Crystal & Space group & Case & Method & Result \\
\hline
HfO2: the (−111) surface of monoclinic HfO2 with 1 O and 4 H added, structure bf6a74 & - & - & DFT (r2SCAN) & ΔE vs. initial structure -2.54 eV \\
orthorhombic TiLaRbO4 & Pnma & - & DFT (r2SCAN) & E_f -3.20 eV atom⁻¹ \\
orthorhombic ordered Zr0.5Ti0.5Ge0.5Si1.5 & Pmma & - & DFT (LDA) & mass per unit volume 5.40 g/cm³; D(EF) 0.24 per eV per atom \\
matlockite-type lead bromofluoride & - & - & HSE06+D3 & calculated smallest direct gap 3.54 eV; mass per unit volume 7.86 g/cm³; energy above the convex hull of competing phases -39 meV/atom \\
tetragonal potassium fluoborate (KBF4) & I4_1/a & - & DFT (r2SCAN) & net magnetic moment μ 0.00 μ_B/atom \\
ZnTe with a MgTe content of 5% and phosphorus doping of 10^19.55 cm⁻³, for a growth temperature of 1000 °C and an anion share of 0.45 & - & - & VASP (PBEsol with hybrid band edges) & log₁₀(p/cm⁻³) 19.53; log10 of the compensating charge concentration in cm⁻³ 18.1; supersaturation in energy terms 0.222 eV \\
BiAlTeO6 & P312 & - & r2SCAN+D4 & electron density-of-states effective mass 0.82 m0; minimum energy separation to the next conduction band for states near the CBM 1.46 eV; minimum directional electron effective mass 0.66 m0; heaviest principal electron mass 0.84 m0; energy of the next band above the CBM at the same k-point, relative to the CBM 1.71 eV; DOS effective mass md* for holes 1.08 m0 \\
orthorhombic Ni2Er2I & Cmmm & - & DFT (r2SCAN) & mass per unit volume 9.10 g/cm³; energy above the convex hull of competing phases 206 meV/atom; D(EF) 0.54 per eV per atom \\
ordered fcc (L1_2) Al3Sc at a degree of Sc richness of 0.8 & - & - & our DFT code (PBE, five facets) & contribution of {100} facets to the total surface area 38.3 %; dominant-facet area fraction 53.3 %; average work function Φ_avg 4.02 eV; avg. surface stress 1.29 N/m \\
monoclinic HgSeSO7 & P2_1/c & (010) surface & HSE06, with the vacuum from r2SCAN+rVV10 & HSE06 ionisation potential (IP) 9.67 eV; HSE06 electron affinity of the most stable surface 5.79 eV \\
monoclinic Hg2PbCl8 & C2/m & - & HSE06+D3 & E_f -0.74 eV atom⁻¹ \\
monoclinic CuNdKO3 & C2/m & - & DFT (r2SCAN) & E_f -2.19 eV atom⁻¹ \\